DFT results

According to r2SCAN meta-GGA, Mg2Pd3AuZn10 (Cm) has a mean distance from Pd to its 11 nearest neighbours of 2.703 Å and a mean distance from Au to its 11 nearest neighbours of 2.741 Å.
At the HSE06 hybrid DFT level, the (100) surface of CeCoGeH (P4/nmm) (9.9 Å film) shows a calculated band gap of 0.18 eV.
At the r2SCAN+SOC level, BaRhIrSn2 (I-4m2) shows a volume of 24.2 Å³ per atom.
According to DFT (PBEsol), the neutral Mn_Zn defect in ZnMn3O7 (R-3) (44-atom cell) (remark: not the ground state) has a net spin moment of the cell of 41 μB and a largest spin moment on one atom of 3.814 μB.
According to r2SCAN meta-GGA, In substituting for Sb in Sc4CuC2Sb (P-6m2) (1 in 4) has a lattice constant a of 3.391 Å, a lattice constant c of 13.64 Å, a mean distance from the doped site to its 12 nearest neighbours of 3.252 Å and a change in volume per atom of 0.555 %.
At the r2SCAN meta-GGA level, the (100) facet of ordered Cs0.6Rb0.4I (C2/m) (7.6 Å film) shows a surface energy of 0.24 J/m².
According to r2SCAN meta-GGA, RhCoNiAl (I-4m2) has a density of states within about 0.4 eV of the Fermi level of 0.733 states/eV per atom, a spin polarisation near the Fermi level of -58.01 % and a largest spin moment on one atom of 1.845 μB.
At the HLE16 level, the (110) facet of RbTlO (C2/m) (10.6 Å film) shows an electron affinity of 1.07 eV.
According to DFT (PBEsol), CaMgV4O10 (Amm2) has a formation energy of -2.53 eV per atom.
According to DFT (PBEsol), the (101) surface of Mg3Ge2 (P43212) (9.9 Å film) has a work function of 3.90 eV.
At the DFT (PBEsol) level, Se substituting for As in SrAsH (P21/m) (1 in 16) shows a calculated widest gap near the Fermi level of 0.328 eV and a calculated gap between filled and empty levels of 0.000 eV.
At the DFT-LDA level, MgZrN2 (I41/amd) (remark: doubtful: it includes the strain energy of another functional's geometry) shows a formation energy of -1.75 eV per atom.
According to r2SCAN+SOC, Mo substituting for Ir (site 2 of 2) in TaIr (Pmma) (1 in 12) (remark: doubtful: the cell, or its vacuum, may be too small for this result) has a substitution energy of 1.43 eV.
According to optB88-vdW, the Mo_Ta defect in KLa2TaO6 (R3) (1 in 4) (remark: doubtful: it includes the strain energy of another functional's geometry) has a substitution energy of 4.07 eV.
According to DFT (PBEsol), N substituting for C in Hf4C2SbTe (P-6m2) (1 in 8) has a substitution energy of -1.22 eV.
At the OFR2 level, the Pb_Sn defect in zeta′-Au5Sn (1 in 4) shows a density of states within about 0.4 eV of the Fermi level of 0.274 states/eV per atom.